Calculated properties

Calculations on I on Se's site in cristobalite-like GeSe2 (I-42d) with DD-RSH-CAM yield a distance from the I atom to its nearest neighbour, Ge (charge +1) of 2.66 Å, a displacement of the I atom from the lattice site (charge +1) of 0.05 Å, a distance from the I atom to its nearest neighbour, Ge (charge -1) of 2.50 Å, a displacement of the I atom from the lattice site (charge -1) of 0.17 Å, a distance from the I atom to its nearest neighbour, Ge (charge -3) of 2.99 Å and a displacement of the I atom from the lattice site (charge -3) of 1.24 Å.